DFT results

compound & space group & method & threshold energy for strong absorption (10 per micrometer) [eV] & reflectance R at λ = 589 nm [%] & real refractive index (589 nm) & imaginary refractive index (589 nm) & real refractive index (193 nm) & imaginary refractive index (193 nm) & experimental value \\
\hline
cadmium hafnium titanium oxide CdHfTiO$_{5}$ & Cmc2$_{1}$, #36 & r2SCAN meta-GGA & 3.753 & 14.19 & 2.209 & 0.000 & 2.445 & 1.010 & - \\
Ca$_{9}$TeSe$_{2}$C$_{9}$ & P$\bar{6}$2m, #189 & MGGAC & 2.489 & 20.25 & 2.636 & 0.002 & 2.273 & 1.217 & - \\
monteponite (CdO) & - & mBEEF & 2.342 & 19.43 & 2.509 & 0.378 & 2.015 & 0.702 & refractive index = 2.55 (at 589 nm) \\
Sn$_{2}$Pb$_{2}$GeSTe$_{4}$ & Imm2, #44 & DFT (PBEsol) & 0.849 & 67.97 & 4.007 & 4.998 & 1.164 & 1.880 & - \\